DFT results

DFT-HSE06 run on YAg2TlBr6 (R3) finished: calculated least direct gap = 3.65 eV, calculated band gap with spin-orbit coupling = 3.53 eV, calculated least direct gap with spin-orbit coupling = 3.62 eV
DFT-HSE06 run on PaEr2Cs2S6 (C2/m) (remark: 4f levels left out) finished: calculated least direct gap = 1.96 eV
DFT-HSE06 run on PaCr2SrO8 (I-4m2) finished: calculated least direct gap = 2.11 eV, calculated band gap with spin-orbit coupling = 2.04 eV
DFT-HSE06 run on Ba2LaNbO6 (Fm-3m) finished: calculated least direct gap = 4.55 eV, calculated band gap with spin-orbit coupling = 4.52 eV
r²SCAN+rVV10 run on PuGaNa2Br6 (R3) finished: calculated least direct gap = 1.09 eV, calculated band gap with spin-orbit coupling = 0.93 eV
DFT-HSE06 run on C19H18N2O (Cc) finished: calculated least direct gap = 2.75 eV, calculated band gap with spin-orbit coupling = 2.75 eV
DFT-HSE06 run on ThCs2Cl8 (C2/m) finished: calculated least direct gap = 4.40 eV, calculated band gap with spin-orbit coupling = 4.39 eV, calculated least direct gap with spin-orbit coupling = 4.39 eV
r²SCAN+rVV10 run on C17H18O5 (C2) finished: calculated least direct gap = 2.97 eV
DFT-HSE06 run on InYS3 (Ama2) finished: calculated least direct gap = 3.03 eV, calculated band gap with spin-orbit coupling = 3.03 eV
DFT-HSE06 run on Mn4O7F (P1) finished: calculated least direct gap = 1.26 eV
DFT-HSE06 run on Hf3Gd4O12 (P-1) finished: calculated least direct gap = 6.06 eV, calculated band gap with spin-orbit coupling = 6.03 eV
DFT-HSE06 run on Ga4K2O7 (P-31m) finished: calculated least direct gap = 4.93 eV, calculated band gap with spin-orbit coupling = 4.89 eV
DFT-HSE06 run on CsRbTiO3 (C2/c) finished: calculated least direct gap = 5.38 eV, calculated band gap with spin-orbit coupling = 5.38 eV
DFT-HSE06 run on UY2Ca3N6 (C2/m) finished: calculated least direct gap = 2.83 eV, calculated band gap with spin-orbit coupling = 2.71 eV, calculated least direct gap with spin-orbit coupling = 2.79 eV
DFT-HSE06 run on C8H7N3OS (P21/c) finished: calculated least direct gap = 3.29 eV, calculated band gap with spin-orbit coupling = 2.82 eV
GW (G0W0 from r²SCAN) run on Sr4SnO6 (R-3c) finished: calculated least direct gap = 5.36 eV, quasiparticle weight at valence top = 0.77, quasiparticle weight at conduction bottom = 0.84, calculated band gap with spin-orbit coupling = 5.31 eV, calculated least direct gap with spin-orbit coupling = 5.36 eV